Calculated properties

When a-Hf25.1Ta4.7Mg4.1O66.1 is calculated with r²SCAN+rVV10 (remark: a learned potential made the glass), the ρ is 8.743 g/cc, the E is 139 GPa, the average cation CN is 6.14, the mean bond distance is 2.078 angstrom and the formation energy relative to the pure elements is -3.56 eV/atom.
When a-Si20.1Al10.1La5.8O64 is calculated with a learned potential, the ρ is 3.071 g/cc, the number of atoms per unit volume is 69.50 atoms/nm³ and the average cation coordination is 4.531.